Simulation summary

According to rev-vdW-DF2, AlH2(Me-amd) adsorbed on Al/Co-terminated CoAl(110) (Me-amd: N,N'-dimethylacetamidinate) has a d_min(Al–Co), adsorbate Al to surface Co of 2.37 Å, a shortest bond from adsorbate Al to surface Al of 2.84 Å, a d_min(H–Co), adsorbate H to surface Co of 1.54 Å, a d(Al–N) in the adsorbate of 1.93 Å, a max. C-N bond length (adsorbate) of 1.45 Å and a d(Al–C) in the adsorbate of 2.35 Å.